Computed values

Crystal & System & Theory & Remark & Result \\
\hline
Pd_2/InP(110) (clean surface) & lowest form found, including any reaction with the surface & DFT-PBEsol & the same calculation in r2SCAN+rVV10 missed its lab check; an atom lies within the surface; it reacts with the surface, and a lower structure may well be missing & E/atom above the bulk metal 0.25 eV; average binding energy per atom of the supported cluster, free-atom reference (positive = bound) 4.19 eV \\
SiH₃N(CH₃)₂ on the Si-terminated CoSi₂(111) surface with a precoverage of 3.4 EtCp per nm² & 1.49 nm² cell & rev-vdW-DF2 & the layer has a lower arrangement that the search missed & q_ads (Bader) 0.00 e; adsorption-induced work function change 0.10 eV; top harmonic vibrational frequency of the adsorbed species 2999 cm⁻¹ \\
[WOF₂(OH)₃]²⁻ dianion in the aqueous phase & octahedral, doublet & B3LYP-D4/C-PCM with no outer waters & - & length of the shortest W–F bond 2.029 Å; maximum bond length r_max(W–F) 2.079 Å; W–O bond length for the oxo ligand 1.757 Å; min. bond length (W-OH) 1.999 Å; max. tungsten–hydroxide bond length r(W–OH) 2.032 Å \\
amorphous indium gallium oxide with an atomic In:Ga ratio of 3:1 & O atom (neighbours Ga at 1.85 Å (which has 4 O), In at 2.12 Å (5 O), In at 2.14 Å (7 O)), defect-free, quenched sample 5, 1 eV broadening, energy scale calibrated to ZnO's measured peak & r2SCAN with half a core hole & not checked against measurements; a learned potential made the glass & O K-edge XANES peak height (absolute cross section, peak 1 of 3) 1.04 Mb; cross section at the 2nd of 3 maxima in the O K-edge NEXAFS 0.85 Mb; maximum cross-section of the 3rd of 3 peaks in the O K-edge absorption spectrum 0.80 Mb \\
fluorinated rutile SnO2(110), with 9.3 F per nm² & reaction Sn(tfac)2* + F* + Htfac(g) → Sn(tfac)3* + HF(g) (tfac = trifluoroacetylacetonate) at a top Sn atom (originally bonded to 5 O and 1 F), 1.29 nm² cell & HSE06-D3(BJ)//r2SCAN+rVV10 & not checked against measurements; a state may be metastable; crowded by its periodic images; sensitive to the slab's thickness & ΔE_uptake of the ligand -0.09 eV \\
slab model of the tetragonal Hf₀.₅Zr₀.₅O₂ (001) surface (P42/nmc, free-standing, 6 cation layers) & indexed on a 3.6 × 3.6 × 5.2 Å cell, Hf and Zr in alternate planes, with 4 H2O taken up on each face per 26 Å² cell & r2SCAN+rVV10 & not checked against measurements; it may have no barrier to the lower form; some molecules are loosely bound and turn easily; sensitive to the arrangement of H; only metastable & interlayer relaxation between cation layers 1 and 2 relative to the bulk (numbered from the surface with the higher vacuum level) -0.2 %; interlayer relaxation between cation layers 2 and 3 relative to the bulk (numbered from the surface with the higher vacuum level) 0.0 %; interlayer relaxation between cation layers 3 and 4 relative to the bulk (numbered from the surface with the higher vacuum level) 0.0 %; interlayer relaxation between cation layers 4 and 5 relative to the bulk (numbered from the surface with the higher vacuum level) 0.0 %; interlayer relaxation between cation layers 5 and 6 relative to the bulk (numbered from the surface with the higher vacuum level) -0.2 % \\
cubic BN (F-43m) with Ge/(Ge+N) = 3.12% (2.7×10²¹ cm⁻³) & periodic array of neutral dopants, at the undoped r2SCAN lattice, site symmetry 3m, no spin-orbit coupling & LAK on r2SCAN geometries & not checked against measurements; another form is close in energy, and other methods may prefer it; one dopant per cell can't show mixed charge states & number of delocalized host-band carriers per dopant atom 0.00 \\
a shorted capacitor of polar (Pca21) Hf0.5Zr0.5O2 (001) between Ti-ended TiN(111) electrodes & 8 cation planes thick, ordered alloy, rock-salt TiN strained to fit the film, abrupt single-domain model, polarization counted from cubic fluorite, with Pt in place of the metal of the electrode's first plane at its top interface, polarized away from the top interface, at the interface that the polarization points away from & r2SCAN+rVV10 & not checked against measurements; an electrode reconstructed; the film became distorted at an interface; the film reconstructed here & interlayer spacing between the last cation layer of the film and the first electrode layer 2.96 Å; buckling Δz of the first electrode plane 0.74 Å; σ_Bader (electrode half next to the interface) -0.66 e/nm²; average Bader charge of the film's outermost O atoms -1.18 e; maximum protrusion of film oxygen beyond the film's outermost cations 1.13 Å \\
gas-phase reaction HfCp2Cl2 + cyclo[OSiH2OSiH2OSiH2] → Hf(OSiH2OSiH2OSiH2(cyclo[CHCHCHCHCH]))CpCl2 & second reactant: a molecular model of a siloxane ring of three Si; surface modeled: silica & ωB97X-D3(BJ) & - & Hf–C distance in the product (broken bond) 4.06 Å; product Mayer bond order for the broken hafnium–carbon bond 0.00; r(Hf–O) for the bond formed in the product 1.94 Å; Mayer's bond order for the new hafnium-oxygen bond in the reaction product 1.00; r(Si–C) for the bond formed in the product 1.89 Å; Mayer's bond order for the new silicon-carbon bond in the reaction product 0.91 \\
low-density non-crystalline InGaZnO₄ (mass density 5.53 g/cm³) & O atom (neighbours Ga at 1.81 Å (which has 4 O), In at 2.09 Å (5 O), In at 2.15 Å (5 O), Zn at 2.37 Å (5 O)), defect-free, quenched sample 8, 1 eV broadening, energy scale calibrated to ZnO's measured peak & LAK with a full core hole on r2SCAN geometries & such values missed their lab check; a learned potential made the glass & O K-edge absorption threshold (taken at a cross-section of 0.25 Mb) 532.23 eV; spectral centroid E_c of the oxygen K-edge absorption in the range 528 to 548 eV 538.72 eV; O K-edge NEXAFS peak position (1st of 2) 533.6 eV; E_peak (O K-edge XAS, 2nd of 2 peaks) 535.9 eV \\
perovskite BaZrO₃:Zn (1 Zn_Ba per 8 f.u.) & stress-free, space group P1, pseudocubic axes a ≤ b ≤ c, single domain at 0 K and fixed strain & r2SCAN+rVV10 with PBEsol's Born charges and ε∞ & this method missed its lab check; the cell is polar, so this may be a frozen ferroelectric's response & smallest principal static dielectric constant ε_s,min 32.0; middle eigenvalue of the static dielectric tensor 33.1; ε_static (largest eigenvalue) 37.7 \\
aqueous-phase Si–O bond scission in the SiO₂ cluster model Si(OSiH₃)₃-OH by HO₂⁻ without O–O cleavage in the anion & 3 further explicit waters, etchant at 1 mol/L, associative path & ωB97M-V/C-PCM//B3LYP-D4 & this method missed its lab check & log10(k_Eyring/s⁻¹) per bond at 25 °C with 1 mol/L etchant 0.4 \\